First-principles data

β-silicon nitride, Ti replacing Si adjacent to C replacing Si, net magnetization 0 μB (q = -2), 1 μB (q = -3), metastable geometry for q = -2 by DD-r²SCAN (remark: it has rearranged away from the named sites) -> total mass-weighted distortion ΔQ (-2/-3) 1.14 amu^½ Å, largest atomic displacement between the -2 and -3 charge states 0.11 Å
amorphous HfO$_{2}$ bearing 6.7 OH groups per square nanometer, N atom (in C9H17N2Zr; bonded to 2 C and Zr) of the adsorbed product of the step O-H* + ZrCp(NMe2)3 → O-Zr(C5H5)(NMe2)2* + HNMe2, at a coverage of 0.84/nm² by PBEsol ΔSCF on r²SCAN+rVV10 geometries (remark: not checked against measurements; one small patch, and a learned potential made the glass; the product may have lower forms) -> ΔE$_{B}$ N 1s relative to ZrCp(NMe2)3 in the gas phase, N with 2 C and Zr neighbours, averaged over 3 atoms -0.96 eV
polar o-ZrO$_{2}$ co-doped on the cation sublattice with Mg (3.12%) and Nb (6.25%), zero external stress, single Zr$_{29}$Nb$_{2}$MgO$_{64}$ SQS cell, concerted ferroelectric switching via tetragonal geometry by HSE06 on r²SCAN+rVV10 geometries (remark: not checked against measurements) -> ferroelectric switching barrier 31.7 meV per formula unit
(101) face of α-cristobalite SiO$_{2}$, hydroxylated with 4.9 single silanols per nm², then loaded with 2.5 HCl per nm², one impact of a neutral 50 eV Ar atom, incident along the normal, on a line that passes 1.64 Å from O 0.3 Å below the top and 1.97 Å from H at the top, slab at 0 K, at the moment of the greatest force on the projectile by RPBE on r²SCAN geometries (remark: not checked against measurements; one trajectory, not a mean) -> potential energy referenced to the undisturbed surface and a distant projectile 22.87 eV
freestanding ZrO$_{2}$ membrane with (210) faces and 8 cation layers, derived from the antipolar orthorhombic Pbca polymorph, H$_{2}$O adsorbed on both surfaces at 6 per 74 Å² each, indexed to lattice parameters 10.1, 5.3 and 5.1 Å by LDA on r²SCAN+rVV10 geometries (remark: not checked against measurements; sensitive to the arrangement of H) -> absolute vacuum-level difference between the two surfaces 0.00 eV
aq. reaction producing GeH$_{3}$Br + GeBr(OH)$_{2}$(GeH$_{3}$) from Br$_{2}$ + Ge(OH)$_{2}$(GeH$_{3}$)$_{2}$, in pure water, 1 M undissociated molecules, continuum solvation only by ωB97M-V/C-PCM//B3LYP-D4 (remark: checked against only a few measurements) -> change in Gibbs energy on reaction at 25 °C -246.0 kJ/mol
a-In-Ga-O (cation ratio In:Ga = 3:1), In atom (bonded to 4 O; 2.73 Å from the defect) at an O vacancy holding two H (charge +2; as one H on metal and a hydroxyl; the missing O was bonded to 3 In and 1 Ga; nearest metals Ga at 2.0 Å, In at 2.1 Å, In at 2.2 Å, In at 2.4 Å and In at 3.6 Å) by LAK on r²SCAN geometries (remark: such values missed their lab check, which had only other elements; a learned potential made the glass) -> ¹¹⁵In NMR quadrupolar coupling parameter C_Q 191 MHz
Sr and Zr co-doped wurtzite GaN (12.5% and 12.5% of cation sites, respectively), zero stress, one Ga$_{36}$Sr$_{6}$Zr$_{6}$N$_{48}$ SQS supercell, coherent switching path through the planar layered-hexagonal structure by DFT (r2SCAN) (remark: not checked against measurements) -> ferroelectric switching barrier 333.1 meV per formula unit, energy of the polarization-reversed state with respect to the starting state, for a fixed dopant arrangement -4.2 meV per formula unit, spontaneous polarization P$_{s}$ (half the switched charge along c) 117.4 μC/cm2
antipolar orthorhombic (Pbca) ZrO2 with La on 6.25% of the cation sites and compensating vacancies on 1.56% of the O sites, clamped to the polar phase's (111) plane at -1% biaxial strain, in its own lowest orientation, one quasi-random Zr30La2O63 cell by r²SCAN+rVV10 -> average Bader charge of La 2.13 e, average Bader charge of Zr 2.68 e, average Bader charge of O -1.34 e
V_N near the Al$_{2}$O$_{3}$/Al$_{0.25}$Ga$_{0.75}$N(0001) interface, depth 0.9 Å in Al$_{0.25}$Ga$_{0.75}$N, interface 2 = N-polar (000$\bar{1}$) Al$_{0.25}$Ga$_{0.75}$N meeting Al$_{2}$O$_{3}$, 1 Al + 3 Ga nearest neighbours by hybrid DFT (HSE06) (remark: one site in one model; this method missed its lab check) -> isotropic HFCC (69Ga) of the atom with the largest spin population, charge state 0 1944.0 MHz
reaction Mo(CH2CHCH2)Cp(CO)2* → MoCp(CO)2* + CH2CHCH2* on Mo(111) by rev-vdW-DF2 (remark: the barrier may be far too high, as the path may not begin at the reactant's lowest pose) -> zero-point energy correction to the forward activation energy -0.05 eV
a-Ga-Zn-O (cation ratio Ga:Zn = 1:2), O atom (bonded to 1 Ga and 2 Zn; to 1 Ga and 3 Zn without the defect; 3.60 Å from the defect) at interstitial H (charge -1; as a hydroxyl; nearest metals Zn at 2.2 Å, Zn at 2.4 Å, Zn at 2.5 Å, Zn at 2.6 Å and Zn at 2.7 Å) by DFT (r2SCAN) (remark: such values missed their lab check; a learned potential made the glass; metals trap two of the electrons, and in HSE06 such forms are almost never as stable as charge +1; includes a lasting rearrangement of the glass) -> C_Q(¹⁷O) 4.53 MHz, quadrupole asymmetry parameter η 0.57